Simulation summary

Crystal, Symmetry, Method, Formation energy [eV/atom]
CsAlTe2, I4/mcm, HSE06+D3, -0.94